Computed values

Within transition-state theory on HSE06-D3(BJ)//r2SCAN+rVV10, tetrakis(dimethylamido)hafnium adsorbed on a full inhibitor layer of pinacolborane (bound by HBpin + H* → BC6H12O2* + H2; 3.3 per nm²) on non-crystalline HfO2 with 6.7 surface OH groups per square nanometer (1.19 nm² cell, gas at 10 Pa) (remark: not checked against measurements; one patch of a glass that a learned potential made; with estimated vibrations) is found to have a log10 of the equilibrium fractional coverage by the intact molecule, ignoring reactions (250 °C) of -9.5.